{"formula": "adsorbed CH3CCH2 on ε-TaN(10-11) (N termination)", "xc": "rev-vdW-DF2", "net Bader charge on the adsorbate [e]": -1.18, "work function change on adsorption (one adsorbate per 1.12 nm²) [eV]": -0.38, "highest harmonic wavenumber of the adsorbate [cm-1]": 2998}
{"formula": "CNH2 on Al/Sc-terminated Al3Sc(111)", "xc": "rev-vdW-DF2", "net Bader charge on the adsorbate [e]": -1.64, "work function change on adsorption (one adsorbate per 1.16 nm²) [eV]": -0.42, "highest harmonic wavenumber of the adsorbate [cm-1]": 3433}
{"formula": "InMe3 adsorbed on a free sheet of graphene", "case": "molecular adsorption, coverage 0.77 nm⁻²", "xc": "r²SCAN+rVV10", "net Bader charge on the adsorbate [e]": 0.00, "work function change on adsorption [eV]": 0.15}
{"formula": "B2H6 adsorbed on amorphous SiO2 functionalized with Si-CH3 groups at 4.1 per nm²", "case": "molecular adsorption, coverage 0.69 nm⁻²", "xc": "r²SCAN+rVV10", "remark": "one small patch, and a learned potential made the glass", "net Bader charge on the adsorbate [e]": 0.00, "vacuum level shift on adsorption [eV]": 0.02}
{"formula": "hexafluorobutadiene adsorbed on Si(111), with one CH3 on each top Si atom", "case": "molecular adsorption, coverage 0.87 nm⁻²", "xc": "r²SCAN+rVV10", "net Bader charge on the adsorbate [e]": -0.03, "vacuum level shift on adsorption [eV]": -0.03}
{"formula": "CHCCHCHCHC adsorbed on Pt(111)", "xc": "rev-vdW-DF2", "net Bader charge on the adsorbate [e]": -0.18, "work function change on adsorption (one adsorbate per 1.29 nm²) [eV]": -0.90, "highest harmonic wavenumber of the adsorbate [cm-1]": 3087}
{"formula": "IrF adsorbed on CO-precovered Ir(211) with 7.3 CO per nm²", "case": "slab cell with a surface area of 1.09 nm²", "xc": "rev-vdW-DF2", "remark": "the layer rearranges into a higher form than its reference, and a lower one may exist; the layer has a lower arrangement that the search missed", "net Bader charge on the adsorbate [e]": -0.15, "work function change on adsorption [eV]": 0.16, "highest harmonic wavenumber of the adsorbate [cm-1]": 598}
{"formula": "O2 on hydroxylated w-ZnO(0001) with 5.6 bridge-bonded OH per nm²", "case": "molecular adsorption, coverage 0.92 nm⁻²", "xc": "r²SCAN+rVV10", "remark": "the slab has an unscreened polarization field", "net Bader charge on the adsorbate [e]": -0.07, "vacuum level shift on adsorption [eV]": 0.02, "magnitude of the adsorbate's Hirshfeld spin moment [μB]": 1.92}
{"formula": "Ru(0001) with adsorbed CHC", "xc": "rev-vdW-DF2", "net Bader charge on the adsorbate [e]": -0.78, "work function change on adsorption (one adsorbate per 1.02 nm²) [eV]": -0.19, "highest harmonic wavenumber of the adsorbate [cm-1]": 3048}
{"formula": "Cu(111) with adsorbed BCl", "xc": "rev-vdW-DF2", "net Bader charge on the adsorbate [e]": -0.06, "work function change on adsorption (one adsorbate per 0.9 nm²) [eV]": -0.05, "highest harmonic wavenumber of the adsorbate [cm-1]": 913}
{"formula": "cyclo[BBB]* on Mo(321)", "xc": "rev-vdW-DF2", "net Bader charge on the adsorbate [e]": -1.47, "work function change on adsorption (one adsorbate per 1.11 nm²) [eV]": 0.26, "highest harmonic wavenumber of the adsorbate [cm-1]": 995}
{"formula": "CO adsorbed on bare Ti(0001)", "case": "coverage 0.84 per nm², intact", "xc": "r²SCAN+rVV10", "remark": "the slab's magnetism is unchecked; the slab's magnetism is probably much exaggerated; some Bader basins are ill defined", "net Bader charge on the adsorbate [e]": -1.94}